r²SCAN gives sodalite-type Li4Ga3Si3O12Cl a mean force-constant self-term for Li of 53 N/m, a mean force-constant self-term for Ga of 412 N/m, a mean force-constant self-term for Si of 755 N/m, a mean force-constant self-term for O of 329 N/m and a mean force-constant self-term for Cl of 31 N/m.

r²SCAN predicts that ScSe2 (C2/m, monoclinic) has a single-axis rms displacement u_rms (Sc, 298 K) of 0.093 Å and a single-axis rms displacement u_rms (Se, 298 K) of 0.092 Å.